{"compound": "Li2ZnW2N4", "space_group": "P3m1", "method": "DFT-r2SCAN", "magnetic moment [Bohr magnetons per atom]": 0.00}
{"compound": "double perovskite Cs2BiInBr6", "space_group": "Fm-3m", "method": "r2SCAN+rVV10", "magnetic moment [Bohr magnetons per atom]": 0.00}
{"compound": "Al1 F4 Na1", "space_group": "C2/m, no. 12", "method": "DFT-r2SCAN", "magnetic moment [Bohr magnetons per atom]": 0.00}
{"compound": "ZrSeS", "space_group": "F-43m", "method": "DFT-r2SCAN", "magnetic moment [Bohr magnetons per atom]": 0.00}
{"compound": "Ga1 Ni1 Zr1", "space_group": "P-62m, no. 189", "method": "r2SCAN+rVV10", "magnetic moment [Bohr magnetons per atom]": 0.00}
{"compound": "Nb2 Sn1", "space_group": "Pnma, no. 62", "method": "DFT-r2SCAN", "magnetic moment [Bohr magnetons per atom]": 0.00}
{"compound": "Cs2 Li1 Nb1 S4", "space_group": "C2, no. 5", "method": "DFT-r2SCAN", "magnetic moment [Bohr magnetons per atom]": 0.00}
{"compound": "Cs2KSbF6", "space_group": "R3m", "method": "r2SCAN+U", "magnetic moment [Bohr magnetons per atom]": 0.00}
{"compound": "Li3 N1", "space_group": "Pm-3n, no. 223", "method": "DFT-r2SCAN", "magnetic moment [Bohr magnetons per atom]": 0.00}
{"compound": "Al1 Bi2 In1 Se5", "space_group": "R3m, no. 160", "method": "optB86b-vdW", "magnetic moment [Bohr magnetons per atom]": 0.00}
{"compound": "TaSeS", "space_group": "R3m", "method": "DFT-PBE", "magnetic moment [Bohr magnetons per atom]": 0.00}
{"compound": "Dy1 P2 Ru2", "space_group": "I4/mmm, no. 139", "method": "DFT-r2SCAN", "remark": "4f moments left out", "magnetic moment [Bohr magnetons per atom]": 0.00}